Simulation summary

| Compound | Symmetry | System | Theory | Mean Bader charge per atom for 2 Ge atoms lying 3.1 Å from the defect center [e] | q<sub>Bader</sub>(Ge) for one atom 3.6 Å from the defect center [e] | Mean Bader charge per atom for 2 O atoms lying 4.6 Å from the defect center [e] | q<sub>Bader</sub>(O) for one atom 5.0 Å from the defect center [e] |
|---|---|---|---|---|---|---|---|
| alpha-quartz GeO2 | P3121 | interstitial H next to interstitial H, charge 0 | r²SCAN | 2.52 | 2.52 | -1.26 | -1.26 |